Relaxed structures from a DFT study of the reaction AlH(CH3)2* → Al(CH3)2* + H* on Al-terminated γ-TiAl(110) precovered with 7.3 Br per nm²

They can include metastable forms and reference structures, such as a clean host or a free molecule. Learned potentials proposed many of the starting structures, and made any amorphous part.

A slab (Al48Br10Ti36), relaxed in rev-vdW-DF2 with the first 48 atoms held:
94
Lattice="12.1905 0 0 -4.0635 11.2331 0 0 0 27.5" pbc="T T F"
Al 0 1.404 6
Al 4.064 1.404 6
Al 8.127 1.404 6
Al 0 4.212 6
Al 4.064 4.212 6
Al 8.127 4.212 6
Al 0 7.021 6
Al 4.064 7.021 6
Al 8.127 7.021 6
Al 0 9.829 6
Al 4.064 9.829 6
Al 8.127 9.829 6
Ti 2.032 0 7.404
Ti 6.095 0 7.404
Ti 10.159 0 7.404
Ti 2.032 2.808 7.404
Ti 6.095 2.808 7.404
Ti 10.159 2.808 7.404
Ti -2.032 5.617 7.404
Ti 2.032 5.617 7.404
Ti 6.095 5.617 7.404
Ti -2.032 8.425 7.404
Ti 2.032 8.425 7.404
Ti 6.095 8.425 7.404
Al 0 1.404 8.808
Al 4.064 1.404 8.808
Al 8.127 1.404 8.808
Al 0 4.212 8.808
Al 4.064 4.212 8.808
Al 8.127 4.212 8.808
Al 0 7.021 8.808
Al 4.064 7.021 8.808
Al 8.127 7.021 8.808
Al 0 9.829 8.808
Al 4.064 9.829 8.808
Al 8.127 9.829 8.808
Ti 2.032 0 10.212
Ti 6.095 0 10.212
Ti 10.159 0 10.212
Ti 2.032 2.808 10.212
Ti 6.095 2.808 10.212
Ti 10.159 2.808 10.212
Ti -2.032 5.617 10.212
Ti 2.032 5.617 10.212
Ti 6.095 5.617 10.212
Ti -2.032 8.425 10.212
Ti 2.032 8.425 10.212
Ti 6.095 8.425 10.212
Al 8.147 1.428 11.586
Al 8.125 4.223 11.572
Al 0 7.047 11.613
Al 4.074 6.973 11.589
Al 8.096 7.053 11.563
Al 4.073 9.808 11.565
Al 8.115 9.88 11.649
Al 0.003 1.416 11.72
Al 4.069 1.388 11.721
Al 0.003 4.213 11.674
Al 4.06 4.158 11.681
Al 0.014 9.827 11.724
Ti 6.091 5.583 12.942
Ti 10.08 5.735 12.905
Ti 6.088 8.415 12.916
Ti 10.064 0.005 13.005
Ti 10.085 2.889 13.04
Ti 2.054 5.609 12.986
Ti 2.107 8.348 12.993
Ti -2.157 8.454 12.998
Ti 2.193 11.228 12.972
Ti 2.022 2.767 13.118
Ti 6.215 2.802 13.074
Ti -2.015 11.215 13.146
Al 0.033 7.129 14.336
Al 8.147 4.271 14.428
Al 4.258 6.947 14.39
Al 7.973 7.081 14.367
Al 4.096 9.794 14.405
Al 8.209 1.412 14.59
Al 11.578 1.417 14.598
Al -0.664 4.305 14.742
Al 0.792 9.839 14.753
Al 7.148 9.81 14.926
Al 5.281 1.385 15.032
Al 5.174 4.219 15.069
Br 1.986 4.461 15.216
Br -1.716 9.434 15.315
Br 1.754 1.332 15.423
Br 8.037 5.73 16.517
Br 3.918 8.319 16.512
Br -0.557 6.066 16.611
Br 8.39 1.593 16.947
Br 4.879 0.056 17.027
Br 7.494 9.891 17.215
Br 4.738 4.167 17.354
